Calculations on CoAg2Cu (space group No. 123) (on the lattice of CoPt2Cu) with DFT (r2SCAN) yield an elastic constant C44 of 99.10 GPa and a maximum site-projected spin moment of 1.986 μ_B.
Calculations on CoPt2Ni5 (space group No. 139) with EAM (force field) yield an elastic constant C44 of 95.98 GPa, a Hill-averaged Poisson ratio of 0.353, a polycrystalline P-wave velocity of 4.461 km/s, a speed of sound (shear waves, polycrystal) of 2.124 km/s and a Debye temperature (elastic) of 313.6 K.
Calculations on Ba2NiAl (space group No. 160) with MACE-MPA-0 (machine-learned potential) yield an elastic constant C44 of 3.56 GPa, a Hill-averaged Poisson ratio of 0.345, a polycrystalline P-wave velocity of 2.275 km/s, a speed of sound (shear waves, polycrystal) of 1.107 km/s and a Debye temperature (elastic) of 108.9 K.
With MACE-MPA-0 (machine-learned potential), we obtain for ZrNi5Ag2 (space group No. 139) an elastic constant C44 of 74.59 GPa, a Hill-averaged Poisson ratio of 0.322, a polycrystalline P-wave velocity of 5.024 km/s, a speed of sound (shear waves, polycrystal) of 2.574 km/s and a Debye temperature (elastic) of 358.1 K.
Calculations on Y2Ta2Rh3 (space group No. 166) with MACE-MPA-0 (machine-learned potential) yield an elastic constant C44 of 34.94 GPa, a Hill-averaged Poisson ratio of 0.304, a polycrystalline P-wave velocity of 3.521 km/s, a speed of sound (shear waves, polycrystal) of 1.867 km/s and a Debye temperature (elastic) of 223.5 K.
With GFN1-xTB (tight binding), we obtain for Ru7Pt (space group No. 187) an elastic constant C44 of 30.17 GPa, a Hill-averaged Poisson ratio of 0.332, a polycrystalline P-wave velocity of 4.667 km/s, a speed of sound (shear waves, polycrystal) of 2.340 km/s and a Debye temperature (elastic) of 319.1 K.
Calculations on Hg4SeSTe2 (space group No. 82) with Stillinger-Weber (force field) yield an elastic constant C44 of 20.04 GPa, a Hill-averaged Poisson ratio of 0.347, a polycrystalline P-wave velocity of 2.974 km/s, a speed of sound (shear waves, polycrystal) of 1.439 km/s and a Debye temperature (elastic) of 155.1 K.
Calculations on HgZn3Se3Te (space group No. 160) with Stillinger-Weber (force field) yield an elastic constant C44 of 19.44 GPa, a Hill-averaged Poisson ratio of 0.327, a polycrystalline P-wave velocity of 4.006 km/s, a speed of sound (shear waves, polycrystal) of 2.031 km/s and a Debye temperature (elastic) of 230.7 K.
With MACE-MPA-0+D3(BJ) (machine-learned potential), we obtain for CuH4WNTe4 (space group No. 82) an elastic constant C44 of 6.93 GPa and a Hill-averaged Poisson ratio of 0.349.
Calculations on BaPd4O8 (space group No. 166) with SevenNet-l3i5 (machine-learned potential) yield an elastic constant C44 of 16.37 GPa, a Hill-averaged Poisson ratio of 0.303, a polycrystalline P-wave velocity of 4.514 km/s, a speed of sound (shear waves, polycrystal) of 2.399 km/s and a Debye temperature (elastic) of 315.6 K.
Calculations on TaW2Mo3Co7 (space group No. 160) with PET-OMat-S (machine-learned potential) yield an elastic constant C44 of 89.50 GPa, a Hill-averaged Poisson ratio of 0.296, a polycrystalline P-wave velocity of 5.505 km/s, a speed of sound (shear waves, polycrystal) of 2.961 km/s and a Debye temperature (elastic) of 419.7 K.
Calculations on Nb2Cr3N5 (space group No. 187) with PET-OMat-S (machine-learned potential) yield an elastic constant C44 of 133.3 GPa, a Hill-averaged Poisson ratio of 0.254, a polycrystalline P-wave velocity of 8.229 km/s, a speed of sound (shear waves, polycrystal) of 4.727 km/s and a Debye temperature (elastic) of 740.7 K.
Calculations on MgCu2SnTe4 (space group I-42m) with WC yield an elastic constant C44 of 22.85 GPa, a Hill-averaged Poisson ratio of 0.348, a polycrystalline P-wave velocity of 3.737 km/s, a speed of sound (shear waves, polycrystal) of 1.804 km/s and a Debye temperature (elastic) of 194.9 K.
Calculations on Ti2TaMn (space group No. 139) with PET-OMat-S (machine-learned potential) yield an elastic constant C44 of 55.90 GPa, a Hill-averaged Poisson ratio of 0.331, a polycrystalline P-wave velocity of 5.141 km/s, a speed of sound (shear waves, polycrystal) of 2.582 km/s and a Debye temperature (elastic) of 345.3 K.
Calculations on InAl4P2As3 (space group No. 119) with SevenNet-0 (machine-learned potential) yield an elastic constant C44 of 34.97 GPa, a Hill-averaged Poisson ratio of 0.311, a calculated Vickers hardness (empirical relation) of 4.661 GPa, a polycrystalline P-wave velocity of 5.584 km/s, a speed of sound (shear waves, polycrystal) of 2.922 km/s and a Debye temperature (elastic) of 340.2 K.
Calculations on Hf6ZrTiO2 (space group No. 123) with SevenNet-l3i5 (machine-learned potential) yield an elastic constant C44 of 38.48 GPa, a Hill-averaged Poisson ratio of 0.347, a polycrystalline P-wave velocity of 3.863 km/s, a speed of sound (shear waves, polycrystal) of 1.871 km/s and a Debye temperature (elastic) of 240.3 K.
Calculations on Mg4CoSTe4 (space group No. 82) with PET-OMat-S (machine-learned potential) yield an elastic constant C44 of 20.37 GPa, a Hill-averaged Poisson ratio of 0.336, a polycrystalline P-wave velocity of 3.957 km/s, a speed of sound (shear waves, polycrystal) of 1.967 km/s and a Debye temperature (elastic) of 210.8 K.
With MACE-MPA-0 (machine-learned potential), we obtain for TlRbLa2O4 (space group No. 187) an elastic constant C44 of 12.47 GPa, a Hill-averaged Poisson ratio of 0.351, a polycrystalline P-wave velocity of 3.785 km/s, a speed of sound (shear waves, polycrystal) of 1.814 km/s and a Debye temperature (elastic) of 224.1 K.
With MACE-MPA-0 (machine-learned potential), we obtain for CrFe2Rh (space group No. 139) an elastic constant C44 of 122.8 GPa, a Hill-averaged Poisson ratio of 0.259, a polycrystalline P-wave velocity of 5.449 km/s, a speed of sound (shear waves, polycrystal) of 3.109 km/s and a Debye temperature (elastic) of 443.8 K.
With MACE-MPA-0 (machine-learned potential), we obtain for CsTiS2 (space group No. 160) an elastic constant C44 of 28.40 GPa, a Hill-averaged Poisson ratio of 0.271, a polycrystalline P-wave velocity of 4.440 km/s, a speed of sound (shear waves, polycrystal) of 2.488 km/s and a Debye temperature (elastic) of 285.3 K.
Calculations on Rb2SCl4Br2 (space group No. 139) with PET-OMat-S (machine-learned potential) yield an elastic constant C44 of 6.60 GPa, a Hill-averaged Poisson ratio of 0.223, a polycrystalline P-wave velocity of 2.328 km/s, a speed of sound (shear waves, polycrystal) of 1.389 km/s and a Debye temperature (elastic) of 145.5 K.
Calculations on CsAgBr2 (space group P4/nmm) with PET-OMAD-S (machine-learned potential) yield an elastic constant C44 of 4.35 GPa and a Hill-averaged Poisson ratio of 0.390.
Calculations on hcp krypton (space group No. 194) (at 1.5 GPa) with PET-OMat-S+D3(BJ) (machine-learned potential) yield an elastic constant C44 of 3.36 GPa and a Hill-averaged Poisson ratio of 0.425.
Calculations on Mo3Rh2Ni (space group No. 187) with PET-OMat-S (machine-learned potential) yield an elastic constant C44 of 94.90 GPa, a Hill-averaged Poisson ratio of 0.379, a polycrystalline P-wave velocity of 5.365 km/s, a speed of sound (shear waves, polycrystal) of 2.369 km/s and a Debye temperature (elastic) of 327.5 K.